First-principles data

HSE06 run on Cu4P4As3N5 in P1 (remark: doubtful: it includes the strain energy of another functional's geometry) finished: E_f = 0.00 eV/atom
PET-OMat-S+D3(BJ) (machine-learned potential) run on CsRbSb2S4 in C2 finished: E_f = -0.82 eV/atom
PBEsol run on Ti6Al2O in P-3m1 finished: E_f = -0.89 eV/atom
PBEsol run on Sr6InAl in I4/mmm finished: E_f = -0.14 eV/atom